Calculated properties

compound  system  method  bond length d_Si–H in the product for the bond formed in the reaction [Å]
Si(110), with one F on each top Si atom  etch step (*Si)(*SiF)2SiF + H(g) → Si-H-Si, with the radical bridging the two atoms whose bond has parted (H• breaking the Si-Si chain bond), 1.25 nm² cell  r²SCAN+rVV10  1.63